| Formula | Space group | System | Functional | Result |
|---|---|---|---|---|
| CaSn4Te5 | No. 166 | - | r2SCAN+rVV10 | density 5.98 g/cm³; energy above competing phases 27 meV/atom; cohesive energy 3.45 eV/atom |
| magnesium iodate (Mg(IO3)2) | No. 143 | - | r2SCAN+rVV10 | formation energy -1.02 eV/atom |
| Sc2BC2 | I4/mmm | - | r2SCAN+rVV10 | formation energy -0.72 eV/atom |
| (20-21)-oriented Sr2PdIn6 surface | No. 164 | - | r²SCAN | work function 3.54 eV |
| magnesium heptaboride (MgB7) | No. 74 | N in an interstitial position (N_i) | r²SCAN | volume that one added N atom takes up 10.7 Å³; change of the cell's net moment with one N atom added 0.00 μB |
| Bi3ScS6 | No. 148 | - | HSE06+D3 | volume 25.1 Å³/atom |
| Be2Ge2AsP3 | No. 5 | - | r²SCAN | formation energy -0.31 eV/atom |
| Sc4NiIr3 | No. 139 | - | r²SCAN | shear modulus 65 GPa; Young's modulus 173 GPa |
| Sc7Hf28PN35 | No. 146 | no spin | r²SCAN | volume 11.7 Å³/atom |
| (110)-oriented Hf2GaSb3 surface | No. 115 | - | r²SCAN | surface energy 1.04 J/m2 |
| Ga7Ti(BF4)8 | No. 1 | - | r²SCAN | volume 15.5 Å³/atom |
| KAg2SbS4 | I-42m | - | r²SCAN | formation energy -0.49 eV/atom |